Compound  Symmetry  System  expt.  Theory  Result
Co2Fe9Pd  #123  -  -  PBEsol  spin polarization around the Fermi energy -31.09 %; highest spin moment of any atom 2.728 μB
La3Fe2Ge4  C2/m  +2.4% shear strain between [100] and [010]  -  PBEsol  mean distance to the closest neighbouring atom 2.582 Å; shortest Ge–X distance (X in the first shell) 2.334 Å; first-shell Ge bond distance (max.) 2.370 Å
CO2-III  Cmce  at 4 GPa  CO2 (solid, Pa-3) at ambient pressure: density = 1.607 g/cm³ (163 K)  HSE06+D3  a-axis lattice constant 5.047 Å; unit cell dimension b 4.548 Å; c 6.192 Å; calculated density 2.057 g/cc; mean distance to the closest neighbouring atom 1.160 Å; shortest O–X distance (X in the first shell) 1.160 Å
TiFeCo4  F-43m  -  -  PBEsol+DMFT  largest persistent d-electron local moment in the paramagnet 2.491 μB; largest unscreened (instantaneous) d-shell local moment 2.728 μB